Simulation summary

We ran r2SCAN meta-GGA on a W gate on ZrO2 (remark: a learned potential made the glass; this method failed a lab check: effective work function on HfO₂) and found that its Φ_m,eff is 4.05 eV.
We ran r2SCAN meta-GGA on AuNi on amorphous Al2O3 (remark: a learned potential made the glass; this method failed a lab check: effective work function on HfO₂) and found that its Φ_m,eff is 4.85 eV.
We ran r2SCAN meta-GGA on NbPt on amorphous HfSiO4 (remark: a learned potential made the glass; this method failed a lab check: effective work function on HfO₂) and found that its Φ_m,eff is 4.25 eV.
When a Pt3Be gate on SiO2 is calculated with r2SCAN meta-GGA (remark: a learned potential made the glass), the Φ_m,eff is 5.00 eV, the vacuum work function of the separated metal slab is 5.27 eV and the unrelaxed W_sep is 0.544 J/m2.
When a Pt3Ag gate on SiO2 is calculated with r2SCAN meta-GGA (remark: a learned potential made the glass), the Φ_m,eff is 4.42 eV, the vacuum work function of the separated metal slab is 4.37 eV and the unrelaxed W_sep is 0.362 J/m2.
When a BiTa gate on HfO2 is calculated with r2SCAN meta-GGA (remark: a learned potential made the glass; this method failed a lab check: effective work function on HfO₂), the Φ_m,eff is 4.23 eV.
When a Ti3Y gate on Al2O3 is calculated with r2SCAN meta-GGA (remark: a learned potential made the glass; this method failed a lab check: effective work function on HfO₂), the Φ_m,eff is 3.52 eV.
We ran r2SCAN meta-GGA on a W3Rh gate on Al2O3 (remark: a learned potential made the glass; this method failed a lab check: effective work function on HfO₂) and found that its Φ_m,eff is 4.25 eV.
When Hf3Ta on amorphous ZrO2 is calculated with r2SCAN meta-GGA (remark: a learned potential made the glass; this method failed a lab check: effective work function on HfO₂), the Φ_m,eff is 3.68 eV.
We ran r2SCAN meta-GGA on a Sn3Ta gate on HfO2 (remark: a learned potential made the glass; this method failed a lab check: effective work function on HfO₂) and found that its Φ_m,eff is 4.16 eV.
We ran r2SCAN meta-GGA on a TaSi gate on HfO2 (remark: a learned potential made the glass; this method failed a lab check: effective work function on HfO₂) and found that its Φ_m,eff is 4.00 eV.
We ran r2SCAN meta-GGA on a Hf3Zr gate on Al2O3 (remark: a learned potential made the glass; this method failed a lab check: effective work function on HfO₂) and found that its Φ_m,eff is 3.60 eV.
When a Sr gate on Al2O3 is calculated with r2SCAN meta-GGA (remark: a learned potential made the glass; this method failed a lab check: effective work function on HfO₂), the Φ_m,eff is 3.34 eV.
We ran r2SCAN meta-GGA on a Pt3Si gate on HfO2 (remark: a learned potential made the glass; this method failed a lab check: effective work function on HfO₂) and found that its Φ_m,eff is 4.83 eV.
When a Co3Ti gate on SiO2 is calculated with r2SCAN meta-GGA (remark: a learned potential made the glass), the Φ_m,eff is 4.10 eV, the vacuum work function of the separated metal slab is 3.86 eV and the unrelaxed W_sep is 1.98 J/m2.
We ran r2SCAN meta-GGA on a Ba3Ag gate on ZrO2 (remark: a learned potential made the glass; this method failed a lab check: effective work function on HfO₂) and found that its Φ_m,eff is 3.51 eV.
When Co3Nb on amorphous SiO2 is calculated with r2SCAN meta-GGA (remark: a learned potential made the glass), the Φ_m,eff is 4.12 eV, the vacuum work function of the separated metal slab is 4.16 eV and the unrelaxed W_sep is 1.25 J/m2.
When IrMg on amorphous HfO2 is calculated with r2SCAN meta-GGA (remark: a learned potential made the glass; this method failed a lab check: effective work function on HfO₂), the Φ_m,eff is 3.65 eV.
When CoTa on amorphous ZrO2 is calculated with r2SCAN meta-GGA (remark: a learned potential made the glass; this method failed a lab check: effective work function on HfO₂), the Φ_m,eff is 4.01 eV.
When an AuPt gate on ZrO2 is calculated with r2SCAN meta-GGA (remark: a learned potential made the glass; this method failed a lab check: effective work function on HfO₂), the Φ_m,eff is 4.98 eV.
When a CdRu gate on HfO2 is calculated with r2SCAN meta-GGA (remark: a learned potential made the glass; this method failed a lab check: effective work function on HfO₂), the Φ_m,eff is 3.74 eV.